First-principles data

Crystal, Case, Functional, Remark, Result
O vacancy in TiN(001)/m-HfO2(010)/TiN(001), "9.5 Å from the electrode's outer plane at interface 1, in the monoclinic HfO2, at a site bonded to 4 Hf, 9.4×10¹³ per cm²", HSE06, one site in one model; not checked against measurements, "formation energy at the electrode's Fermi level (against O2 molecules) 6.47 eV; scavenging energy to move this site's O into the electrode (negative if favourable) (on an inner site of the electrode's N, which is pushed towards the interface or into it) 6.84 eV; scavenging energy to move this site's O into the electrode (negative if favourable) (in a vacancy of N that the electrode already has) 2.46 eV; energy to move this site's O to the nearer interface (negative if favourable) 0.61 eV"
interstitial H in a heterostructure of monoclinic ZrO2(010) between TiN(001) electrodes carrying 5.5 extra O per square nanometre, "2.0 Å from the electrode's outer plane at interface 1, 9.2×10¹³ per cm²", r2SCAN, one site in one model; not checked against measurements, formation energy at the electrode's Fermi level (against H2 molecules) 0.07 eV